rev-vdW-DF2 run on (101) surface of α-cristobalite SiO2 with 4.9 Q³ silanols/nm², band of the O-H stretch of weakly hydrogen-bonded OH bonded to Si (one mode per cell) at the reacting site before the step O-SiMe3* + SiH2(NEt2)2 → O-SiH2(NEt2)* + SiMe3(NEt2) (earlier: SiMe3(NMe2) binds at O-H and loses NMe2 as HNMe2), in-plane cell area of 1.6 nm² finished: average bond length for the stretching mode = 0.981 Å
DFT (PBEsol) run on bare Ru(0001), band of the Ru-F stretch of F bonded to Ru and W (mixed with the skeletal bend at W bonded to five F and three Ru; one mode per cell) at the reacting site after the step WF6 → WF5* + F*, 1.0 nm² cell (remark: the product may have lower forms) finished: average bond length for the stretching mode = 2.230 Å
rev-vdW-DF2 run on H-terminated Si(100)-(2×1) (one H per dimer atom), band of the symmetric C-H stretch of CH3 bonded to O (3 modes per cell) at the reacting site after the step Si-H* + Hf(OMe)4 → Si-Hf(OMe)3* + MeOH, in-plane cell area of 1.2 nm² (remark: the product may have lower forms) finished: average bond length for the stretching mode = 1.104 Å
r²SCAN+rVV10 run on surface-hydroxylated α-Al2O3(0001) with bridge-bonded OH at an areal density of 15.3 nm⁻², band of the symmetric Al-O stretch of O bonded to three Al (mixed with the rock of CH3 bonded to Al; one mode per cell) at the reacting site after the step O-SiMe3* + AlMe3 → O-AlMe2* + SiMe4 (earlier: SiMe3(NMe2) binds at O-H and loses NMe2 as HNMe2), in-plane cell area of 1.4 nm² (remark: the product may have lower forms) finished: average bond length for the stretching mode = 1.804 Å, axial component of the bond's Cartesian interatomic force constant = 11.0 eV/Å²
DFT (PBEsol) run on β-Si3N4(0001) functionalized with NH2 at 6.0/nm² and NH at 6.0/nm², band of the symmetric C-H stretch of CH3 bonded to N (3 modes per cell) at the reacting site before the step N-Hf(NH2)(NMe2)2* + NH3 → N-Hf(NH2)2(NMe2)* + HNMe2 (earlier: Hf(NMe2)4 binds at N-H and loses NMe2 as HNMe2, then NH3 replaces the grafted group's NMe2 with NH2, releasing HNMe2), in-plane cell area of 1.5 nm² finished: average bond length for the stretching mode = 1.115 Å
rev-vdW-DF2 run on clean Mo(110), band of the symmetric Mo-C stretch of CH bonded to two C and two Mo (mixed with the skeletal bend at CH bonded to two C and two Mo; Mo-C stretch of CH bonded to two C and Mo; one mode per cell) at the reacting site before the step C5H5* + H* → CpH (earlier: CpH dissociates at a bond to H), in-plane cell area of 1.1 nm² finished: average bond length for the stretching mode = 2.374 Å
DFT (PBEsol) run on Si0.5Ge0.5(100), with OH on each dimer's Si and H on its Ge, on alternate sides of the row, band of the Si-O stretch of O bonded to Hf and Si (mixed with the symmetric N-C stretch of CH3 bonded to N; Hf-O stretch of O bonded to Hf and Si; one mode per cell) at the reacting site after the step O-H* + Hf(NMe2)4 → O-Hf(NMe2)3* + HNMe2, 1.2 nm² cell (remark: one random arrangement of the alloy; the product may have lower forms) finished: average bond length for the stretching mode = 1.633 Å
rev-vdW-DF2 run on a-InGaZnO4 (6.9 OH/nm²), band of the Ga-O stretch of OH bonded to Ga and Hf (one mode per cell) at the reacting site after the step O-H* + HfCl4 → O-HfCl3* + HCl, in-plane cell area of 1.2 nm² (remark: one small patch, and a learned potential made the glass; the product may have lower forms) finished: average bond length for the stretching mode = 1.935 Å
DFT (PBEsol) run on hydroxylated monoclinic HfO2(-111), with 2.3 terminal OH and 2.3 bridging OH per nm², band of the O-H stretch of hydrogen-bonded OH bonded to two Hf (the lower in wavenumber of 2 such; one mode per cell) at the reacting site after the step O-H* + Si2Cl6 → O-Si(SiCl3)Cl2* + HCl (SiCl3 = trichlorosilyl), 1.3 nm² cell (remark: the product may have lower forms) finished: average bond length for the stretching mode = 1.024 Å
DFT (PBEsol) run on zinc-blende ZnS(110), with one H2S for each top Zn, a third of them split into SH and H, band of the symmetric C-H stretch of CH3 bonded to Si (3 modes per cell) at the reacting site after the step S-H* + SiMe3(NMe2) → S-SiMe3* + HNMe2, 1.2 nm² cell (remark: the product may have lower forms) finished: average bond length for the stretching mode = 1.104 Å
rev-vdW-DF2 run on SH/H-terminated Ge(100)-(2×1) (one of each per dimer, all SH on the same side of the dimer row), band of the symmetric N-C stretch of CH3 bonded to N (3 modes per cell) at the reacting site after the step S-H* + Hf(NMe2)4 → S-Hf(NMe2)3* + HNMe2, in-plane cell area of 1.3 nm² (remark: the product may have lower forms) finished: average bond length for the stretching mode = 1.454 Å